Simulation summary

## amorphous 3:1:2 indium-gallium-zinc oxide, O atom (bonded to 4 In; 2.29 Å from the defect) at an O vacancy (charge +2; the missing O was bonded to 3 In and 1 Zn; nearest metals Zn at 1.9 Å, In at 2.3 Å, In at 2.4 Å, In at 2.6 Å and In at 3.4 Å)
LAK on r2SCAN geometries results
remark: such values missed their lab check; a learned potential made the glass; includes a lasting rearrangement of the glass
C_Q(¹⁷O): 0.86 MHz

## antimony–platinum neutral-atom pair in isolation, lowest electronic state found, classical scattering by the repulsive part of the potential, by centre-of-mass energy
scalar-relativistic ωB97M-V results
remark: not checked against measurements
momentum transfer cross-section σmt at a collision energy of 100 eV: 5.70 Å²
momentum transfer cross-section σmt at a collision energy of 300 eV: 3.80 Å²
momentum transfer cross-section σmt at a collision energy of 1000 eV: 2.19 Å²
momentum transfer cross-section σmt at a collision energy of 3000 eV: 1.24 Å²